Crystal & System & Functional & Remark & ΔE of the final state (reference: dangling bond alone at q = 0, free H$_{2}$, one hole at the Ge VBM) [eV] \\
\hline
Ge3≡Ge• dangling bond near the Al$_{2}$O$_{3}$/Ge(001) interface & 0.6 Å into the Ge from interface 2, the lower (001) face of Ge against Al2O3, total charge +1, reaction: Ge-H + H on an anion → bare Ge + H2 & r²SCAN & one path at one site in one model; a lower spin state wasn't relaxed; not checked against measurements & 0.52 \\